* As<sub>2</sub>Cd<sub>3</sub>HgIn<sub>2</sub>S<sub>4</sub> (Pm): ensemble Monte Carlo (on r2SCAN's valleys corrected by HSE06) peak electron drift velocity 2.35 10⁷ cm/s, field strength at which the electron drift velocity rises to 90% of its maximum 12 kV/cm, electron drift mobility in the field direction from Monte Carlo simulation 2400 cm² V⁻¹ s⁻¹, electron ⟨v⟩ over the first 50 nm travelled at F = 100 kV/cm 4.74 10⁷ cm/s
* Ruddlesden-Popper Ba<sub>2</sub>O<sub>4</sub>Sn (I4/mmm), bands: hse06, direction: fastest, kelvin: 300, field: 100, length: 50: ensemble Monte Carlo (on r2SCAN's valleys corrected by HSE06) peak electron drift velocity 1.68 10⁷ cm/s, field strength at which the electron drift velocity rises to 90% of its maximum 450 kV/cm, drop in electron drift velocity from its peak to its value at twice the peak field 18 %, electron drift velocity at 100 kV/cm 0.63 10⁷ cm/s, ensemble-averaged electron energy at a field strength of 100 kV/cm 0.047 eV, electron ⟨v⟩ over the first 50 nm travelled at F = 100 kV/cm 0.61 10⁷ cm/s
* 6H-GaP (P6<sub>3</sub>mc), bands: hse06, direction: fastest, kelvin: 300, field: 100, length: 50: ensemble Monte Carlo (on r2SCAN's valleys corrected by HSE06) peak electron drift velocity 1.14 10⁷ cm/s, field strength at which the electron drift velocity rises to 90% of its maximum 63 kV/cm, drop in electron drift velocity from its peak to its value at twice the peak field 11 %, electron drift velocity at 100 kV/cm 1.13 10⁷ cm/s, ensemble-averaged electron energy at a field strength of 100 kV/cm 0.145 eV, electron ⟨v⟩ over the first 50 nm travelled at F = 100 kV/cm 1.23 10⁷ cm/s
* Se<sub>3</sub>SiZn (Cm), bands: hse06, direction: fastest, kelvin: 300, field: 100, length: 50: ensemble Monte Carlo (on r2SCAN's valleys corrected by HSE06) (remark: with couplings borrowed from higher states, still rising where the simulation ends) peak electron drift velocity 1.60 10⁷ cm/s
* MgS<sub>2</sub>Zn (P3m1), bands: hse06, direction: fastest, kelvin: 300, field: 100, length: 50: ensemble Monte Carlo (on r2SCAN's valleys corrected by HSE06) peak electron drift velocity 1.92 10⁷ cm/s, field strength at which the electron drift velocity rises to 90% of its maximum 85 kV/cm, electric field at peak electron drift velocity 110 kV/cm, drop in electron drift velocity from its peak to its value at twice the peak field 29 %, electron drift velocity at 100 kV/cm 1.88 10⁷ cm/s, ensemble-averaged electron energy at a field strength of 100 kV/cm 0.234 eV
* CdHg<sub>2</sub>S<sub>3</sub>SeZn (Cm), bands: hse06, direction: fastest, kelvin: 300, field: 100, length: 50: ensemble Monte Carlo (on r2SCAN's valleys corrected by HSE06) peak electron drift velocity 2.04 10⁷ cm/s, field strength at which the electron drift velocity rises to 90% of its maximum 24 kV/cm, electric field at peak electron drift velocity 31 kV/cm, drop in electron drift velocity from its peak to its value at twice the peak field 30 %, electron ⟨v⟩ over the first 50 nm travelled at F = 100 kV/cm 3.64 10⁷ cm/s, electron drift mobility in the field direction from Monte Carlo simulation 880 cm² V⁻¹ s⁻¹
* AlAs<sub>3</sub>Li<sub>4</sub>Zn (Cm), bands: hse06, direction: fastest, kelvin: 300, field: 100, length: 50: ensemble Monte Carlo (on r2SCAN's valleys corrected by HSE06) peak electron drift velocity 1.65 10⁷ cm/s, field strength at which the electron drift velocity rises to 90% of its maximum 53 kV/cm, drop in electron drift velocity from its peak to its value at twice the peak field 13 %, electron drift velocity at 100 kV/cm 1.65 10⁷ cm/s, ensemble-averaged electron energy at a field strength of 100 kV/cm 0.288 eV, electron ⟨v⟩ over the first 50 nm travelled at F = 100 kV/cm 1.99 10⁷ cm/s
* Ag<sub>2</sub>BeSiTe<sub>4</sub> (I-4), bands: hse06, direction: fastest, kelvin: 300, field: 100, length: 50, screening: 0.027: ensemble Monte Carlo (on r2SCAN's valleys corrected by HSE06, with an input set by hand) (remark: with an input chosen by hand) peak electron drift velocity 0.78 10⁷ cm/s, field strength at which the electron drift velocity rises to 90% of its maximum 41 kV/cm, drop in electron drift velocity from its peak to its value at twice the peak field 19 %, electron drift velocity at 100 kV/cm 0.69 10⁷ cm/s, ensemble-averaged electron energy at a field strength of 100 kV/cm 0.180 eV, electron ⟨v⟩ over the first 50 nm travelled at F = 100 kV/cm 0.86 10⁷ cm/s
* sphalerite-type CdTe, bands: hse06, direction: fastest, kelvin: 300, field: 100, length: 50: ensemble Monte Carlo (on r2SCAN's valleys corrected by HSE06) peak electron drift velocity 1.48 10⁷ cm/s, field strength at which the electron drift velocity rises to 90% of its maximum 9.7 kV/cm, electric field at peak electron drift velocity 12 kV/cm, drop in electron drift velocity from its peak to its value at twice the peak field 35 %, electron drift velocity at 100 kV/cm 0.45 10⁷ cm/s, ensemble-averaged electron energy at a field strength of 100 kV/cm 1.374 eV
* Al<sub>3</sub>In<sub>2</sub>LiS<sub>8</sub> (R3m), bands: hse06, direction: fastest, kelvin: 300, field: 100, length: 50: ensemble Monte Carlo (on r2SCAN's valleys corrected by HSE06) peak electron drift velocity 2.09 10⁷ cm/s, field strength at which the electron drift velocity rises to 90% of its maximum 77 kV/cm, electric field at peak electron drift velocity 120 kV/cm, drop in electron drift velocity from its peak to its value at twice the peak field 21 %, electron drift velocity at 100 kV/cm 2.06 10⁷ cm/s, ensemble-averaged electron energy at a field strength of 100 kV/cm 0.180 eV
* In<sub>2</sub>P<sub>2</sub>Sr (P6<sub>3</sub>/mmc), bands: hse06, direction: fastest, kelvin: 300, field: 100, length: 50, screening: 0.022: ensemble Monte Carlo (on r2SCAN's valleys corrected by HSE06, with an input set by hand) (remark: with an input chosen by hand) peak electron drift velocity 1.17 10⁷ cm/s, field strength at which the electron drift velocity rises to 90% of its maximum 6.6 kV/cm, electric field at peak electron drift velocity 9.1 kV/cm, drop in electron drift velocity from its peak to its value at twice the peak field 38 %, electron drift velocity at 100 kV/cm 0.71 10⁷ cm/s, ensemble-averaged electron energy at a field strength of 100 kV/cm 0.396 eV
* AlCuHgTe<sub>4</sub>Zn (I-4), bands: hse06, direction: fastest, kelvin: 300, field: 100, length: 50: ensemble Monte Carlo (on r2SCAN's valleys corrected by HSE06) peak electron drift velocity 1.26 10⁷ cm/s, field strength at which the electron drift velocity rises to 90% of its maximum 7.3 kV/cm, electric field at peak electron drift velocity 9.8 kV/cm, drop in electron drift velocity from its peak to its value at twice the peak field 33 %, electron drift velocity at 100 kV/cm 0.50 10⁷ cm/s, ensemble-averaged electron energy at a field strength of 100 kV/cm 0.537 eV
* AgGaGeSe<sub>4</sub> (I-4), bands: hse06, direction: fastest, kelvin: 300, field: 100, length: 50: ensemble Monte Carlo (on r2SCAN's valleys corrected by HSE06) (remark: still rising where the simulation ends) peak electron drift velocity 1.14 10⁷ cm/s
* InPRb (C2/m): ensemble Monte Carlo (on r2SCAN's valleys corrected by HSE06) peak electron drift velocity 1.03 10⁷ cm/s, field strength at which the electron drift velocity rises to 90% of its maximum 48 kV/cm, electron drift mobility in the field direction from Monte Carlo simulation 290 cm² V⁻¹ s⁻¹, electron ⟨v⟩ over the first 50 nm travelled at F = 100 kV/cm 1.29 10⁷ cm/s
* GeLi<sub>5</sub>P<sub>3</sub> (Imm2), bands: hse06, direction: fastest, kelvin: 300, field: 100, length: 50: ensemble Monte Carlo (on r2SCAN's valleys corrected by HSE06) peak electron drift velocity 2.05 10⁷ cm/s, field strength at which the electron drift velocity rises to 90% of its maximum 110 kV/cm, electron drift velocity at 100 kV/cm 1.78 10⁷ cm/s, ensemble-averaged electron energy at a field strength of 100 kV/cm 0.096 eV, electron ⟨v⟩ over the first 50 nm travelled at F = 100 kV/cm 1.71 10⁷ cm/s, electron drift mobility in the field direction from Monte Carlo simulation 330 cm² V⁻¹ s⁻¹
* HgSe<sub>3</sub>Zn<sub>2</sub> (Cmc2<sub>1</sub>), bands: hse06, direction: fastest, kelvin: 300, field: 100, length: 50: ensemble Monte Carlo (on r2SCAN's valleys corrected by HSE06) peak electron drift velocity 1.75 10⁷ cm/s, field strength at which the electron drift velocity rises to 90% of its maximum 16 kV/cm, electric field at peak electron drift velocity 21 kV/cm, drop in electron drift velocity from its peak to its value at twice the peak field 32 %, electron drift velocity at 100 kV/cm 0.72 10⁷ cm/s, ensemble-averaged electron energy at a field strength of 100 kV/cm 1.113 eV